Task: estimate the WC result for CaZrPt6B (P4mm).
Answer: density of states N(E) averaged over approximately EF ± 0.2 eV 0.281 states/eV per atom

Task: estimate the PBEsol result for TaW6 (Fmmm) (-2% (010) biaxial strain).
Answer: density of states N(E) averaged over approximately EF ± 0.2 eV 0.400 states/eV per atom